When a tellurium atom occupying an iodine lattice site in Rb$_3$OI [Pm$\bar{3}$m] (1 out of 7) is calculated with r2SCAN+D4, the substitution energy is 0.99 eV.

We ran LDA on a Cu3Au-type Pt$_3$Sn(111) slab (thickness t = 11.6 Å) (remark: doubtful: it includes the strain energy of another functional's geometry) and found that its surface energy is 1.65 J/m².

When a neutral Al-on-Fe antisite (site 2 of 2) in UFe8Al4 [C2/m] (26-atom cell) is calculated with MS0 (remark: doubtful), the density of states within about 0.4 eV of the Fermi level is 0.661 states/eV per atom, the spin polarisation near the Fermi level is -27.10 %, the net spin moment of the cell is 23.84 μB and the largest spin moment on one atom is 2.677 μB.

We ran HSE on a CaRhN(110) slab [P4/mmm] (thickness t = 12.6 Å) and found that its density of states within about 0.2 eV of the Fermi level is 0.289 states/eV per atom.